First-principles data

When Sr3ZrF10 (space group No. 63) is calculated with r2SCAN, the distance to the next valence band is 0.05 eV. We ran r2SCAN on ordered Mg0.8Cd0.2S (space group No. 156) and found that its distance to the next valence band is 0.00 eV. We ran r2SCAN on La2HfN2Se2 (space group No. 139) and found that its distance to the next valence band is 0.00 eV. We ran r2SCAN+rVV10 on Tl3PrTm2Se6 (space group No. 12) and found that its distance to the next valence band is 1.01 eV. We ran r2SCAN on BaGaAsO (space group No. 186) and found that its distance to the next valence band is 0.00 eV. We ran r2SCAN on Sr7GeN6 (space group No. 60) and found that its distance to the next valence band is 0.00 eV. When BaLaAlO4 (space group No. 11) is calculated with r2SCAN, the distance to the next valence band is 0.22 eV. When C9H6N12S4Zn4 (space group No. 160) is calculated with r2SCAN+rVV10, the distance to the next valence band is 0.00 eV. We ran r2SCAN+rVV10 on LiBaScTe3 (space group No. 63) and found that its distance to the next valence band is 0.06 eV. When C18H14N4O2S (space group P-1) is calculated with r2SCAN+rVV10, the distance to the next valence band is 0.13 eV. When Ag2ZnO4 (space group No. 88) is calculated with r2SCAN, the distance to the next valence band is 0.19 eV. When Ti3Pt4Sb4 (space group No. 121) is calculated with r2SCAN, the distance to the next valence band is 0.00 eV.